Computed values

At the r2SCAN meta-GGA level, CaY3Ni14 (R3m) shows a plasma energy ħω_p of 2.92 eV, a r.m.s. Fermi speed of 2.41 ×10⁵ m/s, a ρ·λ of 16.1 ×10⁻¹⁶ Ω m², a minimum plasma frequency of 2.41 eV, a maximum plasma frequency of 3.14 eV and a resistivity–mean free path product along the best axis of 14.2 ×10⁻¹⁶ Ω m². According to r²SCAN+rVV10, Cs2NaCmCl6 (Fm-3m) has a Cs 5p orbital occupancy per atom of 6.0, a cesium 5p band centre (filled states only, valence band top at zero) of -6.40 eV, a Cm 6d electron count per atom (filled states) of 1.8, a Cm 5f electron count per atom (filled states) of 7.1, a centroid of the occupied Cm 5f PDOS (VBM set to zero) of -1.06 eV and a Cl 3p orbital occupancy per atom of 5.6.